We ran LAK on r2SCAN geometries on an O atom (bonded to 2 Ga and 1 Zn at 1.87 to 1.97 Å) in amorphous InGaZnO4 of low density (5.53 g/cm³) (defect-free, quenched sample 3) (remark: such values missed their lab check; a learned potential made the glass) and found that its ¹⁷O NMR quadrupolar coupling parameter C_Q is 4.61 MHz.